reaction Rh(cod)(Cp)* → Rh(cod)* + (Cp)* on Rh(211), cod: 1,5-cyclooctadiene by optB88-vdW//rev-vdW-DF2 (remark: the same calculation in rev-vdW-DF2 missed its lab check; an adsorbate's ring lies on the surface, and has nearly left its metal) → activation energy from the adsorbed reactant 0.18 eV
the reaction CH3CH(CH3)OH* → CH3CH(CH2)OH* + H* on Ir(111) precovered with 1.9 hfac per nm², 1.61 nm² cell, hfac: hexafluoroacetylacetonate by optB88-vdW//rev-vdW-DF2 (remark: the same calculation in rev-vdW-DF2 missed its lab check on clean surfaces' barriers) → activation energy from the adsorbed reactant 0.76 eV
reaction Ru(CH2CHCHCH2)(PhEt)* → Ru(CH2CHCHCH2)* + PhEt* on Ru(0001) precovered with 10.1 H per nm², 1.59 nm² cell, PhEt: ethylbenzene by optB88-vdW//rev-vdW-DF2 (remark: the same calculation in rev-vdW-DF2 missed its lab check on clean surfaces' barriers; an adsorbate's ring lies on the surface, and has nearly left its metal; the search may have missed a lower arrangement of the layer) → activation energy from the adsorbed reactant 0.14 eV
loss of an H atom from surface-bound Mo((CH3)3CN)2(N(CH3)2)2, leaving Mo((CH3)3CN)2(CH3NCH2)(N(CH3)2)* and H* on Mo(321) with a 16.2 B/nm² precoverage, slab cell with a surface area of 1.67 nm² by optB88-vdW//rev-vdW-DF2 (remark: the same calculation in rev-vdW-DF2 missed its lab check on clean surfaces' barriers; an adsorbed state may be short-lived; the barrier may be far too high, as the path may not begin at the reactant's lowest pose; only an estimate, as no saddle converged) → activation energy from the adsorbed reactant 1.57 eV